- alpha-cuprous azide, on the r2SCAN structure: r²SCAN with independent particles and r²SCAN's gap optical dielectric constant 6.47